Calculated properties

| Crystal | Symmetry | Case | Functional | Remark | Result |
|---|---|---|---|---|---|
| Ni4PtCo3 | Cm | - | DFT-PBEsol | - | density of states within about 0.2 eV of the Fermi level 1.168 states/eV per atom; spin polarisation near the Fermi level -70.61 %; largest spin moment on one atom 1.793 μB |
| In2Au3PdCa2 | P3m1 | at 2 GPa | DFT-HSE06 | - | density of states within about 0.2 eV of the Fermi level 0.375 states/eV per atom |
| NbV2Ge | Ama2 | - | HISS+SOC | - | density of states within about 0.2 eV of the Fermi level 0.595 states/eV per atom |
| cupric telluride | P4/nmm | - | PBEsol+SOC | - | density of states within about 0.2 eV of the Fermi level 0.557 states/eV per atom |
| Sn6Ag2AuPd | P2 | -0.8% uniaxial strain along [100] | DFT-r2SCAN | - | density of states within about 0.2 eV of the Fermi level 0.373 states/eV per atom; energy relative to the unstrained cell 0.233 meV/atom; uniaxial stress, positive in tension -0.300 GPa |
| Au2LaSbAs | P4/nmm | on the lattice of LaPd2SbAs | DFT-r2SCAN | doubtful | density of states within about 0.2 eV of the Fermi level 0.227 states/eV per atom |
| Sn4Cu2La3 | C2/m | on the lattice of La3Au2Sn4 | r2SCAN+rVV10 | - | density of states within about 0.2 eV of the Fermi level 0.412 states/eV per atom |
| Mo4Ti3 | I4/mmm | -0.8% biaxial strain in the (001) plane | r2SCAN+SOC | - | density of states within about 0.2 eV of the Fermi level 0.985 states/eV per atom |